Task: estimate the HSE06-D3(BJ)//r2SCAN+rVV10 result for the reaction AsH* → As* + H* (decomposition of an adsorbed fragment; the group's H moves to a surface Ge atom that is bonded to its site) bridging neighbouring atoms of two dimers in one row (Ge and Ge) on otherwise clean Si(001)-2×1, with its top layer of Ge (2.36 nm² cell) (remark: not checked against measurements).
Answer: reaction energy (to the product, at the best site found) -0.71 eV

Task: estimate the optB88-vdW//rev-vdW-DF2 result for OC(O)CHCO adsorbed on the Rh(100) surface (remark: the same calculation in rev-vdW-DF2 missed its lab check).
Answer: formation energy (against H2O(g), CH4(g) and H2(g)) 3.41 eV

Q: What does BEEF-vdW on rev-vdW-DF2 geometries give for an ordered monolayer of the thiol C6H6S (R-SH → RS* + H*, R = phenyl, H* on a surface anion) on bare tetragonal SrTiO3(001), TiO2-ended (2.2 molecules/nm², 2 per cell) (remark: not checked against measurements)?
A: The reaction energy per molecule (from the uncoated surface and the gas, negative if favourable) is -1.26 eV.

Task: estimate the r2SCAN meta-GGA result for substitutional gallium on an tungsten site in a-W$_{4}$N (unweighted average over sites) (remark: not checked against measurements; a learned potential made the glass; some hops end in hardly any well; sites were chosen for an easy hop of the host's atom).
Answer: barrier to hop into a neighbouring W vacancy 0.40 eV and activation energy of the vacancy hop relative to W's own (barrier difference less binding) -0.74 eV

Task: estimate the r2SCAN+rVV10 result for SiMe3Cl adsorbed on β-Si3N4(0001) with 6.0 Cl and 6.0 NH per nm² (associative (non-dissociative) adsorption at 0.67 nm⁻²) (remark: not checked against measurements).
Answer: adsorption energy (negative if bound) -0.32 eV

Q: What does rev-vdW-DF2 give for the reaction Ir(Me-amd)(CO)2* → Ir(CO)2* + Me-amd* on Ir(111) precovered with 5.6 NH per nm² (1.61 nm² cell, Me-amd: N,N'-dimethylacetamidinate) (remark: the layer has a lower arrangement that the search missed; the layer rearranges into a higher form than its reference, and a lower one may exist; the search may have missed a lower arrangement of the layer)?
A: The Ir-N distance in the transition state (breaking bond) is 2.32 Å, the magnitude of the transition state's imaginary frequency (rigid slab) is 54 cm-1, the net Bader charge on the adsorbate in the transition state is -0.65 e and the zero-point correction to the forward barrier is -0.05 eV.

Task: estimate the LAK on r2SCAN geometries result for an O atom (bonded to 2 In and 2 Zn; 2.67 Å from the defect) at interstitial H (charge -1; as H on metal; nearest metals Zn at 1.6 Å, In at 2.0 Å, Zn at 2.4 Å, Zn at 2.6 Å and Zn at 3.2 Å) in amorphous In-Ga-Zn oxide (In:Ga:Zn = 5:1:6) (remark: such values missed their lab check; a learned potential made the glass; usually not the lowest form at this charge; includes a lasting rearrangement of the glass).
Answer: quadrupole coupling C_Q of ¹⁷O 1.66 MHz

Q: What does r2SCAN+rVV10 give for a free-standing (011) film of 8 cation layers cut from polar orthorhombic (Pca21) ZrO2 (polar axis c, with 3 × (O replaced by NH) on each face per 38 Å² cell) (remark: not checked against measurements)?
A: The change from the bulk in the spacing between cation layers 7 and 8 (counted from the polarization's positive face) is -13.6 %.

Q: What does ωB97M-V//ωB97X-D3(BJ) give for the gas-phase dissociative ionization e⁻ + SbMe2(tBu) → SbMe2⁺ + tBu + 2 e⁻ (remark: not checked against measurements)?
A: The thermochemical threshold energy at 0 K is 9.63 eV.

Task: estimate the ωB97M-V without VV10//ωB97X-D3(BJ) result for gaseous Ti(NMe2)3(O2CH) (name: tris(dimethylamido)(formato)titanium).
Answer: dipole moment 1.05 D

Q: What does r2SCAN+rVV10 with HSE06 band edges give for Ni replacing Bi in rhombohedral Bi$_{2}$Te$_{3}$ (R-3m) (under the most favourable growth conditions for the dopant, Δμ_Ni = -0.14 eV and Δμ_Bi = -0.23 eV relative to the elemental phases) (remark: not checked against measurements)?
A: The formation energy with Fermi level at valence band top (charge +1) is 1.33 eV, the formation energy with Fermi level at valence band top (charge 0) is 1.37 eV, the formation energy with Fermi level at valence band top (charge -1) is 1.48 eV, the formation energy with Fermi level at valence band top (charge -2) is 2.39 eV, the formation energy with Fermi level at valence band top (charge -3) is 3.36 eV and the formation energy with Fermi level in mid gap is 1.06 eV.

Task: estimate the HISS result for V_O + 2 F near the a-HfO$_{2}$/a-InGaZnO$_{4}$ interface (distance from interface 1 into the amorphous HfO$_{2}$: 0.0 Å) (remark: one site in one model; a metastable level in HSE06; includes a wider rearrangement of the stack; involves a charge at which the stack's own anions bond to each other; the same calculation in HSE06 missed its lab check).
Answer: transition level above valence band of amorphous InGaZnO4 (+2/+1) 2.59 eV

Task: estimate the r2SCAN+rVV10//rev-vdW-DF2 result for (CH$_{3}$)$_{3}$CNH$_{2}$(ads) → CH$_{3}$C(CH$_{2}$)(CH$_{3}$)NH$_{2}$(ads) + H(ads) on Mo(110) at an O precoverage of 10.7 nm⁻² (surface cell area 1.12 nm²) (remark: the same calculation in rev-vdW-DF2 missed its lab check on clean surfaces' barriers; the layer has a lower arrangement that the search missed; the layer rearranges into a higher form than its reference, and a lower one may exist; any barrier to entering the layer is left out).
Answer: energy of the transition state relative to the gas-phase reactant -0.53 eV

Q: What does HSE06 hybrid DFT give for an O-site vacancy neighboring Mg replacing Al in theta-Al$_{2}$O$_{3}$ (charge 0, spin 1/2, on the O site with 3 Al at a mean 1.83 Å and the Al site with 6 O at a mean 1.93 Å, about C1 symmetry, nucleus: Mg with 5 O at 1.95 to 2.10 Å, part of the defect, 3.33 Å from the atom with the most spin) (remark: this charge is never the stable one; the isotropic part lacks core polarization)?
A: The principal ²⁵Mg hyperfine value (smallest in size) is -6.04 MHz, the principal ²⁵Mg hyperfine value (middle in size) is -6.06 MHz and the principal ²⁵Mg hyperfine value (largest in size) is -9.42 MHz.

Q: What does ωB97M-V/SMD//B3LYP-D4 give for Si–Ge oxidation by H$_{2}$SO$_{5}$(aq) in SiGe modeled as the Si(OH)$_{3}$-GeH$_{3}$ cluster (multi-step oxidation pathway, 3 extra explicit waters, 1 mol L⁻¹ pre-associated etchant) (remark: this method missed its lab check; ωB97M-V's barriers for Ge and SiGe are far above those from measured etch rates)?
A: The gas-phase electronic part of the Gibbs energy barrier at 25 °C is 43.5 kJ/mol, the continuum solvation part of the Gibbs energy barrier at 25 °C is -19.7 kJ/mol, the zero-point part of the Gibbs energy barrier at 25 °C is 4.8 kJ/mol, the thermal enthalpy part of the Gibbs energy barrier at 25 °C is -1.2 kJ/mol and the entropic (-TΔS) part of the Gibbs energy barrier at 25 °C is 56.7 kJ/mol.

Task: estimate the PBEsol on HSE06 geometries result for Ti on Al's site next to interstitial H in wurtzite AlN (P63mc) (charge -2, spin 1, about Cs symmetry, nucleus: Al with 4 N at 1.84 to 1.93 Å, 3.04 Å from the atom with the most spin, mean of 2 alike).
Answer: quadrupole coupling eQVzz/h of ²⁷Al -5.67 MHz and net spin on the atom (in its Voronoi cell) 0.039 electrons

Task: estimate the r2SCAN meta-GGA result for an O atom (bonded to 2 Ga and 2 Zn; 3.32 Å from the defect) at an O vacancy holding two H (charge +2; as one H on metal and a hydroxyl; the missing O was bonded to 2 Ga and 1 Zn; nearest metals Ga at 1.5 Å, Zn at 2.4 Å, Ga at 2.5 Å, Zn at 3.1 Å and Zn at 3.3 Å) in amorphous Ga-Zn oxide (Ga:Zn = 1:1) (remark: not checked against measurements; a learned potential made the glass; without the cell's charged background, about 0.2 eV higher per unit of positive charge; with the core hole its sign may differ).
Answer: initial-state O 1s binding-energy shift (relative to its element's mean in the defect-free film) -0.56 eV and initial-state O 1s binding-energy shift (relative to the same atom without the defect) -0.36 eV

Task: estimate the DFT (PBEsol) result for a single Sb adatom at a close-packed step on the Pt(100) surface.
Answer: energy at the step's foot relative to the terrace 0.073 eV

Q: What does PW6B95-D3(BJ)//ωB97X-D3(BJ) give for the gas-phase oxidative addition Mo(EtCp)2 + CH3OH → MoH(CH3O)(EtCp)2 (remark: the same calculation in ωB97M-V missed its lab check on transition metals' reaction enthalpies)?
A: The reaction enthalpy at 298 K is -109.1 kJ/mol.

Task: estimate the r2SCAN+rVV10 result for W/Re(0001) (single adatom, B step, triangular microfacet) (remark: this method missed its lab check on metal adatoms).
Answer: adsorption energy at the step's foot, from the free atom (negative if bound) -7.439 eV

Task: estimate the DFT (PBEsol) result for wurtzite GaN with Li on 4.17% of the cation sites and Nb on 4.17% of the cation sites (stress-free, one quasi-random Ga44Li2Nb2N48 cell, uniform polarization reversal through the layered hexagonal structure) (remark: not checked against measurements).
Answer: switching barrier 362.9 meV per formula unit, energy of the reversed state relative to the start, with the dopants left in place 2.6 meV per formula unit and spontaneous polarization (half the charge switched along c) 131.9 μC/cm²

Task: estimate the ωB97M-V/SMD//B3LYP-D4 result for the second transition state in the aqueous oxidation of the Si-H bond of SiH2(GeH3)-H (a cluster model of SiGe) by ClO⁻ (3 further explicit waters, etchant at 1 mol/L, multistep oxidation; at this point: H-O forms, Si-H breaks and O-Cl breaks).
Answer: Si-H Wiberg bond order (bond to the leaving group) 0.62, intrinsic atomic orbital charge on the central Si 0.71 e and intrinsic atomic orbital charge on the leaving H -0.11 e

Q: What does r2SCAN meta-GGA give for an undercoordinated C site (three Si neighbors, one dangling bond) to which Cl has been added near the boundary between Al$_{2}$O$_{3}$ and 4H-SiC(0001) (distance from interface 2 1.0 Å, within 4H-SiC, (000-1) C-face in contact with Al$_{2}$O$_{3}$) (remark: one site in one model; the site was built around H, so may be tight; a lower structure may be missing; includes a wider rearrangement of the stack; involves a charge that breaks a bond of the interface's own; not checked against measurements)?
A: The passivation reaction energy (negative if exothermic) exchanging atoms with Cl2 molecules (Fermi level at mid-gap of 4H-SiC) is -2.44 eV and the passivation reaction energy (negative if exothermic) from HCl, releasing 1/2 H2 (Fermi level at mid-gap of 4H-SiC) is -1.47 eV.

Task: estimate the ωB97M-V//ωB97X-D3(BJ) result for gaseous MgCp(SiMe3) (name: (cyclopentadienyl)(trimethylsilyl)magnesium).
Answer: root-mean-square radius of the orbital emptied by vertical ionization 1.9 Å